Simulation summary

Compound & Symmetry & Case & Theory & Remark & Result \\
\hline
Si(111) terminated with one Cl per outermost Si atom & - & etch step (*Si)SiCl3 + HCl(g) → *SiH + SiCl4(g) (HCl breaking the last Si-Si back bond; once the site has reacted with 2 HCl), surface area of 1.15 nm² per cell & ωB97M-V//r²SCAN+rVV10 & not checked against measurements; includes the strain of a crowded layer & adsorption energy before reaction (negative if bound) -0.16 eV; reaction energy (from the separated reactants to the separated products) -2.64 eV \\
Ga vacancy plus added H near the amorphous SiO$_{2}$/amorphous InGaZnO$_{4}$ interface & - & 2.6 Å deep in a-InGaZnO$_{4}$, measured from interface 1 & TASK & one site in one model; a metastable level in HSE06; the glass itself may hold the carrier; includes a wider rearrangement of the stack; the same calculation in HSE06 missed its lab check & transition level above valence band of amorphous InGaZnO4 (0/-1) 0.82 eV; transition level above valence band of amorphous InGaZnO4 (-1/-2) 0.39 eV \\
the reaction Ni(CH2CHCH2)Cp(g) + 1/2 Si2H6(g) → NiSi(s) + 8/5 CpH(g) + 17/10 H2(g) & - & - & ωB97M-V with measured sublimation enthalpies and rev-vdW-DF2's formation energy of the solid & this method missed its lab check & reaction enthalpy at 298 K -2.16 eV \\
CH$_{3}$C(O)$_{2}$CHC(CH$_{3}$)O* → acac* + O* on the Rh(111) surface & - & acac: acetylacetonate & RPBE//rev-vdW-DF2 & not checked against measurements & reaction energy (each species adsorbed separately) -0.70 eV \\
gas-phase dissociation TiCpF⁺ → TiCp⁺ + F & - & - & ωB97M-V//ωB97X-D3(BJ) & not checked against measurements & dissociation energy at 0 K 5.74 eV \\
Si–Si scission by HF$_{2}$⁻(aq) at SiH$_{2}$-Si in a Si(100) cluster model (edge site, H-terminated Si10 cage) & - & 3 additional explicit water molecules, 1 M etchant, associative mechanism & ωB97M-V/C-PCM//B3LYP-D4 & this method missed its lab check & Gibbs energy of the reactant complex relative to the separated reactants (25 °C) 35.0 kJ/mol; Gibbs energy of the first transition state relative to the separated reactants (Si-F forms and 2 H transfers, 25 °C) 74.1 kJ/mol; Gibbs energy of the first intermediate relative to the separated reactants (adduct, 25 °C) 56.1 kJ/mol; Gibbs energy of the second intermediate relative to the separated reactants (with the bond broken and a new group on the center, 25 °C) 79.4 kJ/mol; Gibbs energy of the third transition state relative to the separated reactants (H transfer, 25 °C) 83.1 kJ/mol; Gibbs energy of the product complex relative to the separated reactants (25 °C) -44.1 kJ/mol \\
clean (100) surface of TiN & - & inhibitor layer of trimethylamine (bound by NMe3 → C3H8N* + ½ H2), A = 1.78 nm² per cell & r²SCAN+rVV10 & this method missed its lab check on layers' densities and losses; its electronic state is in doubt; this layer may not form & saturation coverage (until sites run out or further molecules gain over 0.5 eV less than the first) 2.8 molecules per nm² \\
free pair of neutral indium and tantalum atoms & - & lowest electronic state found, head-on collision, vs. center-of-mass energy & scalar-relativistic r²SCAN & not checked against measurements & distance of closest approach (at 300 eV) 0.975 Å; distance of closest approach (at 1000 eV) 0.734 Å; distance of closest approach (at 3000 eV) 0.540 Å \\
the gas-phase dissociation SnEt2Cl⁺ → SnEt2 + Cl⁺ & - & - & ωB97M-V//ωB97X-D3(BJ) & not checked against measurements & dissociation energy at 0 K 9.32 eV \\
Ru(0001) (clean) & - & band of the antisymmetric N-C stretch of CH3 bonded to N (mixed with the rock of CH3 bonded to N; skeletal bend at Ru bonded to N and 9 Ru; one mode per cell) at the reacting site before the step NMe2* + H* → HNMe2 (earlier: HNMe2 dissociates at a bond to H), in-plane cell area of 1.0 nm² & rev-vdW-DF2 & not checked against measurements & infrared intensity (per cell, field normal to the surface) 0.1 km/mol \\
F/O/Mo(110) (7.2 F nm⁻² adsorbed after ½ ML O in threefold hollows with 2×1 order) & - & surface area of 1.12 nm² per cell & r²SCAN+rVV10 & a rebuilt layer, which a real surface needn't reach & mean Bader charge (added F bonded to 3 Mo) -0.68 e; mean F-Mo bond length (added F bonded to 3 Mo) 2.200 Å \\
titanium(III) fluoride & Pm-3m & - & rev-vdW-DF2 & open d shells are described poorly without a U & highest phonon frequency, without LO-TO splitting 507 cm-1; zero-point energy 0.052 eV/atom; vibrational entropy at 298 K per mole of formula units 93.7 J/(mol K) \\
SiO$_{2}$ on the polar planes of GaN & - & Ga atom (bonded to 1 H at 1.88 Å and 4 N at 1.97 to 2.00 Å; bonded to the added H; 4.0 Å into the GaN from the interface at the N face (000-1) of GaN) at interstitial H (charge -1; 4.6 Å into the GaN from the interface at the N face (000-1) of GaN) in a stack & r²SCAN ΔSCF on HSE06 geometries & atoms' shifts narrowly missed their lab check; one small model of the interface & core-level Ga 2p binding-energy shift (relative to the mean line inside the GaN without the defect) -0.60 eV \\
Ir_4 cluster on 1L-MoSe$_{2}$ & - & lowest-lying isomer found, unreacted with the support & HSE06+D3(BJ)//r²SCAN+rVV10 & the same calculation in r2SCAN+rVV10 missed its lab check; the program warned about an electronic state & binding energy per atom against free atoms (positive if bound) 4.05 eV \\
amorphous InGaZnO$_{4}$ with a low mass density of 4.75 g cm⁻³ & - & O vacancy (charge +1; the missing O was bonded to 1 In, 1 Ga and 2 Zn; nearest metals Zn at 2.1 Å, Ga at 2.2 Å, In at 2.4 Å, Zn at 2.9 Å and Zn at 2.9 Å) & HSE06 on r²SCAN geometries & not checked against measurements; a learned potential made the glass; this form is never the stable one in HSE06 & standard deviation of the whole ESR pattern from In, Ga and H hyperfine splittings 718.2 mT; standard deviation of the whole ESR pattern from In, Ga and H hyperfine splittings (without the nucleus that adds most) 5.9 mT; participation ratio of the spin (as a share of a cell of about 170 atoms) 0.021 \\
bare TiN(100) versus amorphous SiO$_{2}$ with 4.1 OH per nm² & - & initial uptake of tricarbonyl(trimethylenemethane)ruthenium after the inhibitor butyl(dimethylamino)dimethylsilane (100 Pa; a layer with a one-molecule gap in each cell wherever it stays), precursor supplied at 10 Pa & transition-state theory on r²SCAN+rVV10 (no better than guessing on published processes) & this method missed its lab check on sticking probabilities; first steps on ideal surfaces, not a film's selectivity; one patch of a glass that a learned potential made; the limits are for a further step that takes 1 s or no time; the reference surface relaxed to a lower form; the slab has a lower form; this approach missed its lab check on selectivity; uptake on SiO2 is rough & lower limit of log10 of the uptake rate on TiN(100) over that on SiO2 (250 °C) 8.4; lower limit of log10 of the uptake rate on TiN(100) over that on SiO2 (350 °C) 5.1; upper limit of log10 of the uptake rate on TiN(100) over that on SiO2 (250 °C) 13.4; upper limit of log10 of the uptake rate on TiN(100) over that on SiO2 (350 °C) 14.0 \\
bixbyite indium sesquioxide & Ia-3 & point defect $\mathrm{H_{i}}$, lowest-energy structure taken separately for each charge & r²SCAN & not checked against measurements & relaxation volume (charge +1, Fermi level at the valence band top) 3.8 Å³; relaxation volume (charge +1, Fermi level at the conduction band bottom) 9.2 Å³; slope of the formation energy with tensile biaxial strain in the (001) plane (charge +1, Fermi level at the valence band top, minimum over orientations) -54 meV/%; slope of the formation energy with tensile biaxial strain in the (001) plane (charge +1, Fermi level at the valence band top, maximum over orientations) -13 meV/%; slope of the formation energy with tensile strain under uniaxial stress along [110] (charge +1, Fermi level at the valence band top, minimum over orientations) -20 meV/%; slope of the formation energy with tensile strain under uniaxial stress along [110] (charge +1, Fermi level at the valence band top, maximum over orientations) 1 meV/% \\
tungsten silicide(100) surface & I4/mmm & C11b phase, 16.1 Å thick slab, relaxed (1×1) surface cell, cleaved across a 1.61 Å interlayer spacing, mixed W–Si termination on both faces, W atom 0.48 Å below the topmost atom & r²SCAN & - & outward displacement from the bulk site -0.14 Å; lateral displacement from the bulk site 0.02 Å; Bader charge 0.18 e; shortest W-Si distance 2.514 Å \\
clean monoclinic HfO$_{2}$(-111) surface & - & reaction Hf(tfac)2* + Htfac(g) → Hf(tfac)3* + H* (on O) (tfac = trifluoroacetylacetonate) at a top Hf atom (originally bonded to 6 O), surface area of 1.31 nm² per cell & RPBE//r²SCAN+rVV10 & not checked against measurements; a state may be metastable; crowded by its periodic images; the last uptake includes an O atom's return to its site & reaction energy of the ligand's uptake 1.15 eV \\
free pair of neutral oxygen and zirconium atoms & - & lowest state found, a positive value means Zr is the positive end of the dipole & scalar-relativistic r²SCAN & - & dipole moment (0.15 Å apart) 2.76 D; dipole moment (0.2 Å apart) 2.51 D; dipole moment (0.25 Å apart) 0.22 D; dipole moment (0.3 Å apart) 0.40 D; dipole moment (0.35 Å apart) 0.59 D; dipole moment (0.4 Å apart) 0.92 D \\
[Pb(NH$_{3}$)$_{2}$(H$_{2}$O)$_{2}$]²⁺(aq) + NH$_{3}$(aq) ⇌ [Pb(NH$_{3}$)$_{3}$(H$_{2}$O)$_{2}$]²⁺(aq) & - & - & LC-ωPBE-D3(BJ)/SMD//B3LYP-D4 with no outer waters & the same calculation in ωB97M-V/SMD missed its lab check; the method's mean absolute error on like measurements is 8.8 log units & log10 of the binding constant at 25 °C 2.0 \\
gaseous Ru(allyl)I(CO)3 & - & name: (allyl)tricarbonyliodoruthenium & ωB97M-V//ωB97X-D3(BJ) & not checked against measurements & vertical ionization energy 8.18 eV; adiabatic ionization energy 7.94 eV; adiabatic electron affinity (the anion is rearranged) 1.16 eV \\
β-Si$_{3}$N$_{4}$(0001) slab terminated by 6.0 NH$_{2}$ and 6.0 NH per square nanometer of surface & - & C atom (in C10H14IrO4; bonded to H and 2 C; one of 2 alike) of the adsorbed product of the step N-H* + Ir(acac)3 → N-Ir(acac)2* + Hacac, adsorbed at an areal density of 0.67/nm² & r²SCAN on r²SCAN+rVV10 geometries & the product may have lower forms & Bader charge of C (ground state) 0.07 e; range of the initial-state C 1s shifts over the like atoms (highest less lowest) 0.12 eV \\
amorphous In-Ga-Zn-O (In:Ga:Zn = 3:1:2) & - & O atom (neighbours Ga at 1.81 Å (which has 4 O), Zn at 1.87 Å (4 O), In at 2.27 Å (6 O)), defect-free quenched model 3 in its rearranged, lower-energy state, convolved with a 1 eV broadening function, energy axis calibrated on the observed ZnO peak & LAK with a full core hole on r²SCAN geometries & not checked against measurements; a learned potential made the glass & peak cross-section of the O K-edge absorption (1st of 2 peaks) 0.90 Mb; peak cross-section of the O K-edge absorption (2nd of 2 peaks) 0.50 Mb \\